Computed values

RPBE ΔSCF on r2SCAN+rVV10 geometries predicts that a surface Cu atom (bonded to 9 Cu, and to Ti of the adsorbate; level with the adsorbate-free surface's top heavy atom; Cu-Cu 2.46 to 2.54 Å, Cu-adsorbate Ti 2.61 Å; one of 2 alike) beside the adsorbed product of the step Ti(NMe2)3* → Ti(NMe2)2* + NMe2* (earlier: Ti(NMe2)4 dissociates at its bond to NMe2) on bare Cu(111) slab (areal coverage of 1.14 per square nanometer) (remark: its lab check passed, but had no case like this; the product may have lower forms) has a BE(Cu 2p3/2) relative to the Fermi edge with single-line experimental calibration of 932.81 eV and a Cu 2p3/2 binding energy shift relative to the substrate peak of 0.00 eV.